Calculated properties

Task: estimate the hybrid DFT (HSE06) result for TbMnSb2 (No. 129).
Answer: calculated bandgap energy 0.00 eV

Q: What does DFT-PBEsol give for Sr3Zr2O7 (I4/mmm)?
A: The enthalpy of formation is -3.27 eV atom⁻¹.

Task: estimate the N12 result for MgAg2SiTe4 (I-42m) (-1% uniaxial strain along [110]).
Answer: hole effective mass (harmonic mean over directions) 0.243 m_0, energy relative to the unstrained structure 0.441 meV/atom and tension-positive uniaxial stress -0.423 GPa

Task: estimate the PET-MAD-S 1.6+D3(BJ) (machine-learned potential) result for SbCl5 (No. 14).
Answer: lowest zone-center optical phonon frequency (negative if imaginary) 22.65 1/cm

Task: estimate the PET-OMat-S (machine-learned potential) result for Sc3Sn (No. 221).
Answer: polycrystalline P-wave velocity 4.845 km s⁻¹, transverse elastic wave velocity in the polycrystal 2.769 km s⁻¹ and Debye temperature (elastic) 322.1 K

Q: What does DFT-PBEsol give for alpha-Ta2C (+1.5% (11-20) biaxial strain)?
A: The DOS within ~0.2 eV of E_F is 0.241 states/eV per atom, the energy relative to the unstrained structure is 9.867 meV/atom and the average in-plane stress (tensile positive) is 7.832 GPa.

Q: What does hybrid DFT (HSE06) give for BaMgAg2Au3 (No. 5)?
A: The V/N is 21.7 A^3/atom.

Task: estimate the r²SCAN+D3(BJ) result for BiSCl (No. 62) (in the BiSBr lattice).
Answer: mean nearest-neighbour (NN) spacing 2.694 Å and average distance from the Cl site to its 2 nearest neighbors 2.885 Å

Task: estimate the hybrid DFT (HSE06) result for YPd2Al (No. 194) (+2% (0001) biaxial strain) (remark: doubtful).
Answer: energy relative to the unstrained structure 7.995 meV/atom

Task: estimate the SCAN result for FeCdSn5 (Ama2) (remark: doubtful: it includes the strain energy of another functional's geometry).
Answer: enthalpy of formation 0.21 eV atom⁻¹

Q: What does HISS+SOC give for Ti3TaTl2C2 (P3m1)?
A: The V/N is 14.9 A^3/atom.

Task: estimate the DFT (r2SCAN) result for Ag3PO4 (No. 121).
Answer: hole effective mass (harmonic mean over directions) 1.463 m_0

Q: What does hybrid DFT (HSE06) give for NaLiGeTeO6 (No. 146)?
A: The calculated E_g^dir is 5.392 eV and the optical transition energy (median) is 12.18 eV.

Q: What does EAM (force field) give for FePd4Pt4 (No. 12) (remark: without LO-TO splitting)?
A: The ω_max(Γ) is 215 1/cm.

Task: estimate the DFT (r2SCAN) result for Rb2PbCd2Se4 (C2/m).
Answer: strong-absorption onset (α = 10 μm⁻¹) 2.828 eV, R(589 nm) 23.04 %, index of refraction n for 589 nm light 2.846, Im(ñ) at 589 nm 0.008, index of refraction n for 193 nm light 1.701 and Im(ñ) at 193 nm 1.591

Task: estimate the MACE-MPA-0 (machine-learned potential) result for AgCu2PTe4 (No. 121).
Answer: polycrystalline shear modulus in the Voigt-Reuss-Hill approximation 14.64 GPa, Young's modulus (Voigt–Reuss–Hill average) 39.73 GPa, elastic stiffness coefficient c11 61.59 GPa, elastic stiffness coefficient c12 40.61 GPa, elastic stiffness coefficient c13 38.52 GPa and elastic stiffness coefficient c33 57.81 GPa

Q: What does r²SCAN+D3(BJ) give for LaAlCl6 (No. 5) (remark: doubtful)?
A: The hole effective mass (harmonic mean over directions) is 1.949 m_0.

Task: estimate the hybrid DFT (HSE06) result for In3AlN2P2 (Cm).
Answer: DOS within ~0.2 eV of E_F 0.036 states/eV per atom

Task: estimate the DFT (r2SCAN) result for V4O5 (No. 87).
Answer: enthalpy of formation -2.40 eV atom⁻¹

Task: estimate the LDA (VWN) result for NbSiSe (No. 129) (+1.6% (001) biaxial strain).
Answer: DOS within ~0.2 eV of E_F 0.458 states/eV per atom

Q: What does hybrid DFT (HSE06) give for Cu4In2SnSb (No. 6)?
A: The calculated bandgap energy is 0.00 eV.

Task: estimate the hybrid DFT (HSE06) result for TlPtBiO6 (No. 149) (remark: doubtful).
Answer: calculated E_g^dir 1.212 eV

Q: What does DFT-PBEsol give for Ag4Ir5 (I4/mmm)?
A: The enthalpy of formation is 0.10 eV atom⁻¹.

Task: estimate the DFT (LDA) result for Sc4CPb2 (No. 139).
Answer: V/N 20.3 A^3/atom